Computed values

- TaNbCo4B4 (space group Cmmm): RPA@r2SCAN energy of mixing from NbCo2B2 and TaCo2B2 in the I4/mmm structure 1.323 meV/atom